trigonal IrMo2O6 in P-3m1 by r²SCAN (remark: not the ground state) → density ρ 8.918 g/cm3, mean distance to the closest neighbouring atom 2.100 angstrom, cell length a 3.515 angstrom, lattice parameter c 8.354 angstrom, average distance from the Mo site to its 8 nearest neighbors 2.142 angstrom